DFT results

With DFT-r2SCAN, we obtain for SrPtO3 [P6_322] (in the CaPtO3 lattice) a hole eff. mass (directional harmonic avg.) of 1.946 m0.

Calculations on K4MgAsP [R3m] with DFT-r2SCAN yield a hole eff. mass (directional harmonic avg.) of 2.237 m0.

With DFT-HSE06, we obtain for MgNa2SnSe4 [I-4] (in the MgAg2SnSe4 lattice) (remark: doubtful) a hole eff. mass (directional harmonic avg.) of 0.683 m0.

Calculations on InSeI [P3m1] with WC yield a hole eff. mass (directional harmonic avg.) of 0.589 m0.

With MGGAC, we obtain for Cs4Ge2Cl4IBr3 [Amm2] a hole eff. mass (directional harmonic avg.) of 0.311 m0 and a median energy of optical transitions of 7.199 eV.

Calculations on corundum-type Mg4Ta2O9 [P-3c1] (at 3 gigapascals) with DFT-PBEsol (remark: doubtful) yield a hole eff. mass (directional harmonic avg.) of 2.658 m0.

With DFT-r2SCAN, we obtain for Ga2B3N5 [Cm] (+1.5% biaxial strain in the (010) plane, other dimensions held) (remark: doubtful) a hole eff. mass (directional harmonic avg.) of 0.632 m0.

Calculations on SiBr4 [C2/c] with r2SCAN+D3(BJ) (remark: doubtful) yield a hole eff. mass (directional harmonic avg.) of 2.580 m0.